DFT (r2SCAN) gives CoSi2 (Fm-3m) (fluorite-type structure, in biaxial tension in (110), equal strains in the plane, free along its normal) (remark: past the first instability in r2SCAN) a distance between the Si-Si neighbours that the load stretches most (at 14% biaxial strain) of 3.475 Å, a distance between the Si-Si neighbours that the load stretches most (at 14.5% biaxial strain) of 3.517 Å, a distance between the Si-Si neighbours that the load stretches most (at 15% biaxial strain) of 3.558 Å and a distance between the Si-Si neighbours that the load stretches most (at 16% biaxial strain) of 3.639 Å.
DFT (r2SCAN) predicts that cubic Si (Fd-3m) ((111)[-1-12] shear loading, all other σij = 0) has a distance between the Si-Si neighbours that the load stretches most (at 0% shear strain) of 2.356 Å, a distance between the Si-Si neighbours that the load stretches most (at 1.4% shear strain) of 2.356 Å, a distance between the Si-Si neighbours that the load stretches most (at 3.5% shear strain) of 2.357 Å, a distance between the Si-Si neighbours that the load stretches most (at 7% shear strain) of 2.361 Å, a distance between the Si-Si neighbours that the load stretches most (at 10.5% shear strain) of 2.368 Å and a distance between the Si-Si neighbours that the load stretches most (at 14% shear strain) of 2.379 Å.
DFT (r2SCAN) predicts that tetragonal MoSi2 (I4/mmm) (C11b crystal, stretched in the [111] direction, cell otherwise free to relax) (remark: past the first instability in r2SCAN) has a distance between the Si-Si neighbours that the load stretches most (at 18.8% tensile strain) of 3.241 Å and a distance between the Si-Si neighbours that the load stretches most (at 20% tensile strain) of 3.320 Å.